{"compound": "YTi2Rh3", "space_group": "P4/mmm, No. 123", "method": "HSE06", "density of electronic states g(E) within roughly 0.2 eV on either side of the Fermi level [states/eV per atom]": 0.319, "G_Hill [GPa]": 65.22, "VRH-averaged elastic modulus E [GPa]": 173.1, "second-order elastic constant C11 [GPa]": 271.0, "second-order elastic constant C12 [GPa]": 113.3, "second-order elastic constant C13 [GPa]": 101.7}
{"compound": "Ga2Al2N3P", "space_group": "P3m1, No. 156", "system": "(0001)-plane biaxial strain: +1.6%, cell clamped out of plane", "method": "rev-vdW-DF2", "density of electronic states g(E) within roughly 0.2 eV on either side of the Fermi level [states/eV per atom]": 0.048, "E_strain [meV/atom]": 6.916, "mean in-plane normal stress in the tension-positive convention [GPa]": 5.176}
{"compound": "Pd2AuAl", "space_group": "P4/mmm, No. 123", "method": "LDA", "density of electronic states g(E) within roughly 0.2 eV on either side of the Fermi level [states/eV per atom]": 0.322, "avg. Fermi velocity v_F [10⁵ m/s]": 8.142}
{"compound": "HfMoSe2Te2", "space_group": "P-6m2, No. 187", "system": "using the TiMoSe2Te2 cell parameters", "method": "EV93", "density of electronic states g(E) within roughly 0.2 eV on either side of the Fermi level [states/eV per atom]": 0.534}
{"compound": "NbCo4Al", "space_group": "F-43m, No. 216", "system": "uniaxial [001] strain of +1.5%", "method": "SG4", "density of electronic states g(E) within roughly 0.2 eV on either side of the Fermi level [states/eV per atom]": 1.233, "E_strain [meV/atom]": 1.719, "σ (uniaxial, tension positive) [GPa]": 3.193}
{"compound": "Mg3RhGa2", "space_group": "Immm, No. 71", "system": "+2% strain along [100], no Poisson relaxation", "method": "PBEsol", "density of electronic states g(E) within roughly 0.2 eV on either side of the Fermi level [states/eV per atom]": 0.463, "E_strain [meV/atom]": 1.873, "σ (uniaxial, tension positive) [GPa]": 1.693}
{"compound": "Ta3RhPt2", "space_group": "P4/mmm, No. 123", "method": "PBEsol", "density of electronic states g(E) within roughly 0.2 eV on either side of the Fermi level [states/eV per atom]": 0.631, "G_Hill [GPa]": 117.0, "VRH-averaged elastic modulus E [GPa]": 306.3, "second-order elastic constant C11 [GPa]": 480.6, "second-order elastic constant C12 [GPa]": 128.2, "second-order elastic constant C13 [GPa]": 182.9}
{"compound": "NbAl2Mn3", "space_group": "P4/mmm, No. 123", "method": "HISS", "density of electronic states g(E) within roughly 0.2 eV on either side of the Fermi level [states/eV per atom]": 0.244, "DOS spin polarization near E_F [%]": -11.43, "maximum spin magnetic moment on a single atom [Bohr magnetons]": 4.233}
{"compound": "Mg2Pd2Al", "space_group": "Immm", "system": "+0.5% uniaxial strain along [001]", "method": "PBEsol", "density of electronic states g(E) within roughly 0.2 eV on either side of the Fermi level [states/eV per atom]": 0.376, "E_strain [meV/atom]": 0.087, "σ (uniaxial, tension positive) [GPa]": 0.412}
{"compound": "CaIrGaMg", "space_group": "R3m, No. 160", "method": "r2SCAN+rVV10", "density of electronic states g(E) within roughly 0.2 eV on either side of the Fermi level [states/eV per atom]": 0.601, "avg. Fermi velocity v_F [10⁵ m/s]": 4.432}
{"compound": "TaAuNi2", "space_group": "I4/mmm, No. 139", "method": "LDA", "density of electronic states g(E) within roughly 0.2 eV on either side of the Fermi level [states/eV per atom]": 1.033, "avg. Fermi velocity v_F [10⁵ m/s]": 1.899}
{"compound": "Hf2NiIr", "space_group": "Fm-3m, No. 225", "method": "r2SCAN+rVV10", "density of electronic states g(E) within roughly 0.2 eV on either side of the Fermi level [states/eV per atom]": 0.759}
{"compound": "SnSi3Ge4", "space_group": "P3m1, No. 156", "system": "at 0.5 gigapascals", "method": "optB88-vdW", "density of electronic states g(E) within roughly 0.2 eV on either side of the Fermi level [states/eV per atom]": 0.111}
{"compound": "ZrN", "space_group": "P63/mmc, No. 194", "method": "SCAN", "density of electronic states g(E) within roughly 0.2 eV on either side of the Fermi level [states/eV per atom]": 0.269, "avg. Fermi velocity v_F [10⁵ m/s]": 4.896}
{"compound": "Cr2CoAl3", "space_group": "P4/mmm, No. 123", "method": "LDA", "remark": "not the ground state", "density of electronic states g(E) within roughly 0.2 eV on either side of the Fermi level [states/eV per atom]": 0.616, "DOS spin polarization near E_F [%]": -18.46, "maximum spin magnetic moment on a single atom [Bohr magnetons]": 2.400}
{"compound": "NbO", "space_group": "Pm-3m, No. 221", "system": "uniaxial [111] strain of +1%", "method": "PBEsol", "density of electronic states g(E) within roughly 0.2 eV on either side of the Fermi level [states/eV per atom]": 0.379, "E_strain [meV/atom]": 1.130, "σ (uniaxial, tension positive) [GPa]": 2.976}